DFT results

When Ba₂InO₃F (space group P4/nmm) is calculated with DFT-r2SCAN, the lattice constant a is 4.178 Å, the lattice constant c is 13.92 Å, the density is 6.238 g/cm³, the mean distance to the nearest neighbour is 2.340 Å, the shortest distance from F to its first shell of neighbours is 2.675 Å and the longest distance from F to its first shell of neighbours is 3.123 Å.
When NaLiZrSe₃ (space group C2/m) (+1.6% biaxial strain in the (001) plane) is calculated with DFT-HSE06, the lattice constant a is 6.969 Å, the lattice constant b is 11.86 Å, the lattice constant c is 7.013 Å, the density is 4.326 g/cm³, the mean distance to the nearest neighbour is 2.745 Å and the shortest distance from Se to its first shell of neighbours is 2.693 Å.
When Mg5SSe4 (space group I4/mmm) (+0.75% biaxial strain in the (001) plane) is calculated with DFT-r2SCAN, the lattice constant a is 3.865 Å, the lattice constant c is 26.96 Å, the density is 3.871 g/cm³, the mean distance to the nearest neighbour is 2.664 Å, the shortest distance from Se to its first shell of neighbours is 2.656 Å and the longest distance from Se to its first shell of neighbours is 2.773 Å.
When BaGa₅ (space group P6/mmm) is calculated with DFT-PBEsol, the lattice constant a is 4.556 Å, the lattice constant c is 7.243 Å, the density is 6.199 g/cm³ and the mean distance to the nearest neighbour is 2.824 Å.
When MgZnIn₄O₈ (space group F4̄3m) is calculated with DFT-r2SCAN, the lattice constant a is 8.935 Å, the density is 6.303 g/cm³, the mean distance to the nearest neighbour is 2.071 Å, the shortest distance from O to its first shell of neighbours is 2.027 Å and the longest distance from O to its first shell of neighbours is 2.185 Å.
When SrMgAg₂Zn₂ (space group P3̄m1) is calculated with DFT-r2SCAN, the lattice constant a is 4.540 Å, the lattice constant c is 7.286 Å, the density is 5.852 g/cm³ and the mean distance to the nearest neighbour is 2.814 Å.
We ran DFT-r2SCAN on TiIr₅ (space group Cmmm) and found that its lattice constant a is 3.839 Å, its lattice constant b is 11.61 Å, its lattice constant c is 3.845 Å, its density is 19.56 g/cm³ and its mean distance to the nearest neighbour is 2.706 Å.
When B3 aluminium antimonide is calculated with DFT-r2SCAN, the lattice constant a is 6.177 Å, the density is 4.191 g/cm³, the mean distance to the nearest neighbour is 2.675 Å, the shortest distance from Sb to its first shell of neighbours is 2.675 Å and the longest distance from Sb to its first shell of neighbours is 2.675 Å. When it is measured, a = 6.13 Å (single crystal, 300 K) and the density is 4.22 g/cm³ (zincblende).
We ran DFT-PBEsol on RhPt (space group R3̄m) and found that its lattice constant a is 2.722 Å, its lattice constant c is 26.73 Å, its density is 17.31 g/cm³ and its mean distance to the nearest neighbour is 2.673 Å.
When KYSe₂ (space group R3m) is calculated with DFT-r2SCAN, the lattice constant a is 4.175 Å, the lattice constant c is 23.32 Å, the density is 4.046 g/cm³ and the mean distance to the nearest neighbour is 2.987 Å.
When MgSc₃Fe₂ (space group P4/mmm) is calculated with DFT-r2SCAN (remark: doubtful: the cells may be in different spin or electronic states, so their differences needn't come from the stated change), the lattice constant a is 3.149 Å.
When Mg₃Ir₂Cu (space group Cmmm) is calculated with DFT-r2SCAN, the lattice constant a is 4.300 Å, the lattice constant b is 12.94 Å, the lattice constant c is 3.186 Å, the density is 9.761 g/cm³ and the mean distance to the nearest neighbour is 2.649 Å.
We ran DFT-PBEsol on Zr₅Zn (space group P6̄2m) and found that its lattice constant a is 5.354 Å, its lattice constant c is 5.062 Å, its density is 6.892 g/cm³ and its mean distance to the nearest neighbour is 3.014 Å.
We ran r2SCAN+D3(BJ) on HfSSe (space group P3m1) (+2% biaxial strain in the (0001) plane) and found that its lattice constant a is 3.764 Å, its lattice constant c is 23.96 Å, its density is 6.540 g/cm³, its mean distance to the nearest neighbour is 2.610 Å, its shortest distance from S to its first shell of neighbours is 2.558 Å and its longest distance from S to its first shell of neighbours is 2.571 Å.
We ran DFT-PBEsol on CaBi₂SnO₆ (space group R3) and found that its lattice constant a is 5.859 Å, its lattice constant c is 14.77 Å, its density is 7.631 g/cm³ and its mean distance to the nearest neighbour is 2.152 Å.
When SrMgZn₂Si₂ (space group C2/m) is calculated with DFT-PBEsol, the lattice constant a is 7.259 Å, the lattice constant b is 4.212 Å, the lattice constant c is 7.658 Å, the density is 4.239 g/cm³, the mean distance to the nearest neighbour is 2.632 Å and the mean distance from Zn to its 7 nearest neighbours is 2.722 Å.
When gallium orthotantalate (space group Cmmm) (+1% uniaxial strain along [010]) is calculated with DFT-HSE06, the lattice constant a is 6.471 Å, the lattice constant b is 6.761 Å, the lattice constant c is 3.015 Å, the density is 7.923 g/cm³, the mean distance to the nearest neighbour is 1.974 Å and the shortest distance from O to its first shell of neighbours is 1.967 Å.
We ran DFT-r2SCAN on Ca₃TaN₃ (space group Cmcm) and found that its lattice constant a is 8.743 Å, its lattice constant b is 10.64 Å, its lattice constant c is 5.138 Å, its density is 4.771 g/cm³ and its mean distance to the nearest neighbour is 2.158 Å.
We ran DFT-r2SCAN on InGa2BP4 (space group R3m) and found that its lattice constant a is 3.781 Å, its lattice constant c is 37.61 Å, its density is 4.161 g/cm³ and its mean distance to the nearest neighbour is 2.243 Å.
When Ba₃In₄O₉ (space group R3̄) is calculated with DFT-r2SCAN, the lattice constant a is 5.913 Å, the lattice constant c is 24.46 Å, the density is 6.829 g/cm³ and the mean distance to the nearest neighbour is 2.265 Å.
We ran DFT-PBEsol on D1a WNi₄ and found that its lattice constant a is 5.668 Å, its lattice constant c is 3.509 Å, its density is 12.33 g/cm³, its mean distance to the nearest neighbour is 2.503 Å and its mean distance from W to its 12 nearest neighbours is 2.520 Å. When it is measured, a = 5.73, c = 3.553 Å (tetragonal b.c., ordered, X-ray diffraction).
We ran DFT-r2SCAN on Ti₃Ir₂NiAl₃ (space group P6̄2m) (+3% biaxial strain in the (0001) plane) and found that its lattice constant a is 7.325 Å, its lattice constant c is 2.948 Å, its density is 8.094 g/cm³, its mean distance to the nearest neighbour is 2.584 Å, its shortest distance from Al to its first shell of neighbours is 2.444 Å and its longest distance from Al to its first shell of neighbours is 2.444 Å.
We ran r2SCAN+D3(BJ) on MoSbBi (space group I4/mmm) and found that its lattice constant a is 3.231 Å, its lattice constant c is 28.86 Å, its density is 9.407 g/cm³, its mean distance to the nearest neighbour is 2.869 Å, its shortest distance from Mo to its first shell of neighbours is 2.649 Å and its longest distance from Mo to its first shell of neighbours is 3.231 Å.
We ran DFT-r2SCAN on In₂SbBi (space group P4̄m2) and found that its lattice constant a is 4.706 Å, its lattice constant c is 6.661 Å, its density is 6.308 g/cm³ and its mean distance to the nearest neighbour is 2.870 Å.